Calculated properties

As2InPd7Sb2 (C2/m, no. 12) by GGA-PBEsol (remark: doubtful: it relaxed to a cell whose proportions differ from the given one's by over 8%) -> mean atomic volume 18.9 Å³/atom
LaPt2Zn4 (P4_2/mnm, no. 136) by PET-OMat-S (machine-learned potential) -> mean atomic volume 18.1 Å³/atom